Calculated properties

Within transition-state theory on ωB97M-V//r²SCAN+rVV10, the reaction Mo(CO)6 → Mo(CO)5* + CO on dried a-SiO2 with strained, exposed Si sites and 1.4 free OH/nm² (10 Pa gas pressure, 1.45 nm² cell) (remark: r2SCAN+rVV10 missed its lab check on sticking probabilities; one patch of a glass that a learned potential made; the slab has a lower form) is found to have an Arrhenius activation energy of the surface reaction starting from the adsorbed state at 250 °C of 1.27 eV, a log10 k_fwd (k_fwd in s⁻¹, adsorbed reactant) at 250 °C of 1.1, a common logarithm of the rate coefficient for the reverse process (per second) at 250 °C of 7.8 and a lg of the reactive collision probability at the surface at 250 °C of -10.3. The reaction HfCl4 → HfCl3* + Cl* at a full inhibitor layer of (dimethylamino)trimethylsilane (bound by SiMe3(NMe2) → SiC5H14N* + ½ H2; 1.9 per nm²), less one molecule per cell, on clean Ru(0001) (10 Pa gas pressure, 1.57 nm² cell) was studied in transition-state theory on optB88-vdW//r²SCAN+rVV10 (remark: not checked against measurements; with estimated vibrations), where its Arrhenius activation energy of the surface reaction starting from the adsorbed state at 250 °C equals 0.62 eV, its log10 k_fwd (k_fwd in s⁻¹, adsorbed reactant) at 250 °C equals 7.1, its common logarithm of the rate coefficient for the reverse process (per second) at 250 °C equals 9.9 and its log10(r_fwd / s⁻¹) per site at 250 °C, reverse reaction neglected equals 4.1. The reaction NH2* + Hhfac → hfac* + NH3 (Hhfac = hexafluoroacetylacetone (enol)) on amorphous Si3N4 with surface densities of 4.3 NH2 and 4.3 NH per nm² (10 Pa gas pressure, 1.16 nm² cell) was studied in transition-state theory on rev-vdW-DF2//r²SCAN+rVV10 (remark: this method missed its lab check on sticking probabilities; a lower path may exist; its edge-sharing tetrahedra may be unusually reactive; one patch of a glass that a learned potential made; the slab has a lower form), where its Arrhenius activation energy of the surface reaction starting from the adsorbed state at 250 °C equals 0.77 eV, its log10 k_fwd (k_fwd in s⁻¹, adsorbed reactant) at 250 °C equals 5.4, its common logarithm of the rate coefficient for the reverse process (per second) at 250 °C equals 4.8 and its lg of the reactive collision probability at the surface at 250 °C equals -6.8. The reaction [C2H5O]* + Mo(CO)6 → [C2H5O]Mo(CO)5* + CO at a full inhibitor layer of ethanol (bound by EtOH + OH* → C2H5O* + H2O; 5.4 per nm²) on OH-terminated amorphous Al2O3 (7.2 OH nm⁻²) (10 Pa gas pressure, 1.11 nm² cell) was studied in transition-state theory on ωB97M-V//r²SCAN+rVV10 (remark: not checked against measurements; one patch of a glass that a learned potential made; the slab has a lower form; with estimated vibrations), where its Arrhenius activation energy of the surface reaction starting from the adsorbed state at 250 °C equals 1.58 eV, its log10 k_fwd (k_fwd in s⁻¹, adsorbed reactant) at 250 °C equals -3.0, its common logarithm of the rate coefficient for the reverse process (per second) at 250 °C equals 12.6 and its lg of the reactive collision probability at the surface at 250 °C equals -14.1.